Calculated properties

Mn4N3 [I4/mmm, tetragonal], (100) face | r²SCAN (remark: on (100), next to Mn) | barrier to splitting gaseous H2 in r2SCAN 0.535 eV | energy of H2's fragments side by side in r2SCAN -0.04 eV
UMoSi [Pnma], (112) surface | r²SCAN (remark: on (112), with the saddle 0.66 eV below the gas) | barrier to splitting gaseous H2 in r2SCAN 0 eV
indium monoantimonide, (110) face | r²SCAN (remark: on (110), next to In and Sb) | barrier to splitting gaseous H2 in r2SCAN 1.197 eV | transition-state energy for splitting H2 in r2SCAN 1.20 eV | energy of H2's fragments side by side in r2SCAN 0.40 eV
Hf6In2N [P-3m1, trigonal], (10-10) face | r²SCAN (remark: on (10−10), with the saddle 0.17 eV below the gas) | barrier to splitting gaseous H2 in r2SCAN 0 eV
Zr7Co3 [P63mc, hexagonal], (10-10) face | r²SCAN (remark: on (10−10), with the saddle 0.27 eV below the gas) | barrier to splitting gaseous H2 in r2SCAN 0 eV
YHf3N4 [R-3m, rhombohedral], (01-18) face | r²SCAN (remark: on (01−18), next to Hf) | barrier to splitting gaseous H2 in r2SCAN 0.224 eV | barrier to splitting adsorbed H2 in r2SCAN 0.33 eV | transition-state energy for splitting H2 in r2SCAN 0.22 eV | energy of H2's fragments side by side in r2SCAN -1.16 eV
Sc7Ga2Te2 [Imm2, orthorhombic], (010) face | the study of a molecule's splitting in DFT (r2SCAN, on a path from the gas that only a learned potential relaxed) (remark: on the Sc side of (010)) | barrier to splitting gaseous H2 in r2SCAN 0 eV
tetragonal LaVO4 [I41/amd], (101) surface | r²SCAN (remark: on (101), next to La and O) | barrier to splitting gaseous H2 in r2SCAN 1.348 eV | barrier to splitting adsorbed H2 in r2SCAN 1.45 eV | transition-state energy for splitting H2 in r2SCAN 1.35 eV | energy of H2's fragments side by side in r2SCAN 1.26 eV
MgZnSeS [R3m], (11-20) surface | r²SCAN (remark: on (11−20), next to Mg and S) | barrier to splitting gaseous H2 in r2SCAN 1.17 eV | barrier to splitting adsorbed H2 in r2SCAN 1.31 eV | transition-state energy for splitting H2 in r2SCAN 1.17 eV | energy of H2's fragments side by side in r2SCAN 1.15 eV
Ti2NbGe2 [P4/mbm], (211) surface | r²SCAN (remark: on (211), with the saddle 0.48 eV below the gas) | barrier to splitting gaseous H2 in r2SCAN 0 eV
caesium aluminate [Fd-3m, cubic], (111) face | the study of a molecule's splitting in DFT (r2SCAN, on a path from the gas that only a learned potential relaxed) (remark: on (111)) | barrier to splitting gaseous H2 in r2SCAN 0 eV
ZrNiGe [Pnma], (210) surface | the study of a molecule's splitting in DFT (r2SCAN, on a path from the gas that only a learned potential relaxed) (remark: on (210)) | barrier to splitting gaseous H2 in r2SCAN 0 eV
GeSi7 [P-43m, cubic], (100) face | r²SCAN (remark: on (100), nearest to Si) | barrier to splitting gaseous H2 in r2SCAN 0.061 eV | transition-state energy for splitting H2 in r2SCAN 0.06 eV
La4Bi3 [I-43d, cubic], (100) face | r²SCAN (remark: on the Bi side of (100), with the saddle 0.14 eV below the gas) | barrier to splitting gaseous H2 in r2SCAN 0 eV
Sc8N5 [R-3m, rhombohedral], (0001) face | r²SCAN (remark: on (0001), nearest to Sc) | barrier to splitting gaseous H2 in r2SCAN 0.179 eV | transition-state energy for splitting H2 in r2SCAN 0.18 eV
La4ON3 [Cmmm, orthorhombic], (010) face | r²SCAN (remark: on the LaN side of (010), next to La and N) | barrier to splitting gaseous H2 in r2SCAN 0.055 eV | barrier to splitting adsorbed H2 in r2SCAN 0.12 eV | transition-state energy for splitting H2 in r2SCAN 0.06 eV | energy of H2's fragments side by side in r2SCAN -0.57 eV
HfCuSiAs [P4/nmm, tetragonal], (112) face | r²SCAN (remark: on (112), with the saddle 0.16 eV below the gas) | barrier to splitting gaseous H2 in r2SCAN 0 eV
Nb3WMo [C2/m, monoclinic], (20-1) face | r²SCAN (remark: on (20−1), with the saddle 0.28 eV below the gas) | barrier to splitting gaseous H2 in r2SCAN 0 eV
Au3Sn [I4/mmm, tetragonal], (110) face | r²SCAN (remark: on (110), next to Au and Sn) | barrier to splitting gaseous H2 in r2SCAN 0.991 eV | energy of H2's fragments side by side in r2SCAN 0.85 eV | transition-state energy for splitting H2 in r2SCAN 0.99 eV
Ca3PdGe3 [Cmcm], (010) surface | r²SCAN (remark: on (010), next to Ca and Ge) | barrier to splitting gaseous H2 in r2SCAN 0.053 eV | barrier to splitting adsorbed H2 in r2SCAN 0.11 eV | transition-state energy for splitting H2 in r2SCAN 0.05 eV | energy of H2's fragments side by side in r2SCAN -0.37 eV
scandium(II) oxide [Fm-3m, cubic], (100) face | r²SCAN (remark: on (100), nearest to Sc) | barrier to splitting gaseous H2 in r2SCAN 0.07 eV
HfSe2 [Fd-3m], (100) surface | r²SCAN (remark: on (100), nearest to Hf and Se) | barrier to splitting gaseous H2 in r2SCAN 0.822 eV | barrier to splitting adsorbed H2 in r2SCAN 1.02 eV | transition-state energy for splitting H2 in r2SCAN 0.82 eV | energy of H2's fragments side by side in r2SCAN 0.77 eV
zinc-blende ZnS [F-43m, cubic], (110) face | r²SCAN (remark: on (110), next to S and Zn) | barrier to splitting gaseous H2 in r2SCAN 1.073 eV | barrier to splitting adsorbed H2 in r2SCAN 1.14 eV | transition-state energy for splitting H2 in r2SCAN 1.07 eV | energy of H2's fragments side by side in r2SCAN 0.83 eV
Sc4AsS2 [Cmcm], (130) surface | r²SCAN (remark: on (130), with the saddle 0.30 eV below the gas) | barrier to splitting gaseous H2 in r2SCAN 0 eV
Ag2SbSe3 [Pnma], (010) surface | r²SCAN (remark: on (010), next to Ag and Se) | barrier to splitting gaseous H2 in r2SCAN 1.026 eV | transition-state energy for splitting H2 in r2SCAN 1.03 eV
imiterite (Ag2HgS2) [P21/c, monoclinic], (011) face | r²SCAN (remark: on (011), next to Ag and S) | barrier to splitting gaseous H2 in r2SCAN 1.009 eV | energy of H2's fragments side by side in r2SCAN 0.97 eV | transition-state energy for splitting H2 in r2SCAN 1.01 eV
NaBi5O8 [P-1, triclinic], (001) face | r²SCAN (remark: on (001), nearest to O) | barrier to splitting gaseous H2 in r2SCAN 0.588 eV | transition-state energy for splitting H2 in r2SCAN 0.59 eV
stannite CZGeS, (110) face | r²SCAN (remark: on (110), next to S and Zn) | barrier to splitting gaseous H2 in r2SCAN 0.693 eV | barrier to splitting adsorbed H2 in r2SCAN 0.79 eV | transition-state energy for splitting H2 in r2SCAN 0.69 eV
SrAg8In4 [I4/mmm, tetragonal], (100) face | r²SCAN (remark: on the SrAg4 side of (100), next to Ag and Sr) | barrier to splitting gaseous H2 in r2SCAN 0.213 eV | barrier to splitting adsorbed H2 in r2SCAN 0.30 eV | transition-state energy for splitting H2 in r2SCAN 0.21 eV | energy of H2's fragments side by side in r2SCAN -0.60 eV
1T-manganese diselenide, (0001) face | r²SCAN (remark: on (0001), next to Se) | barrier to splitting gaseous H2 in r2SCAN 1.655 eV | transition-state energy for splitting H2 in r2SCAN 1.65 eV | energy of H2's fragments side by side in r2SCAN 1.23 eV
La3CuO [Cmcm, orthorhombic], (010) face | the study of a molecule's splitting in DFT (r2SCAN, on a path from the gas that only a learned potential relaxed) (remark: on (010)) | barrier to splitting gaseous H2 in r2SCAN 0 eV
stannite-type copper magnesium tin sulfide, (110) face | r²SCAN (remark: on (110), next to Cu) | barrier to splitting gaseous H2 in r2SCAN 0.816 eV | barrier to splitting adsorbed H2 in r2SCAN 0.97 eV | transition-state energy for splitting H2 in r2SCAN 0.82 eV